| formula | symmetry | theory | Co 3d orbital occupancy per atom | occupied Co 3d band center relative to the Fermi level [eV] | Zr 4d orbital occupancy per atom | S 3p orbital occupancy per atom | occupied S 3p band center relative to the Fermi level [eV] |
|---|---|---|---|---|---|---|---|
| CoZr<sub>3</sub>S<sub>6</sub> | R-3, no. 148 | r2SCAN | 7.7 | -2.07 | 2.8 | 4.6 | -4.14 |